Task: estimate the DFT-PBE result for MoPt2 (Immm).
Answer: calculated band gap 0.00 eV

Q: What does r²SCAN+D4 give for ordered NbI2.5Br1.5 (P1)?
A: The calculated band gap is 0.87 eV.

Task: estimate the DFT-HSE06 result for PbPoS3 (Pnma).
Answer: calculated band gap 1.38 eV

Q: What does DFT-HSE06 give for Pb2PtI6 (P2_1/c)?
A: The calculated band gap is 2.34 eV.

Q: What does DFT-HSE06 give for KPtBi (P6_3/mmc) (NM calculation)?
A: The calculated band gap is 0.00 eV.

Q: What does DFT-r2SCAN give for IrAu4Zn5 (P4/mmm)?
A: The calculated band gap is 0.00 eV.

Task: estimate the DFT-HSE06 result for Pd6As2Se11 (P1).
Answer: calculated band gap 1.62 eV

Q: What does DFT-HSE06 give for K2V(CN2)2N (Cmm2)?
A: The calculated band gap is 2.08 eV.

Q: What does DFT-HSE06 give for cesium fluoborate (P6_3mc)?
A: The calculated band gap is 9.29 eV.

Q: What does DFT-HSE06 give for CoSbS3 (Pnma)?
A: The calculated band gap is 0.95 eV.

Task: estimate the DFT-r2SCAN result for ordered CuAs0.5P1.5 (P-1).
Answer: calculated band gap 0.82 eV

Task: estimate the DFT-r2SCAN result for LiNd2HO3 (Immm) (remark: 4f levels left out).
Answer: calculated band gap 2.34 eV

Q: What does DFT-r2SCAN give for Pd7Sb (Fm-3m)?
A: The calculated band gap is 0.00 eV.

Task: estimate the DFT-r2SCAN result for monoclinic potassium trifluorochromate(II).
Answer: calculated band gap 1.50 eV

Q: What does DFT-PBE give for NiCr2S4 (C2/m)?
A: The calculated band gap is 0.00 eV.

Q: What does DFT-HSE06 give for Cd3PI3 (Pm)?
A: The calculated band gap is 2.25 eV.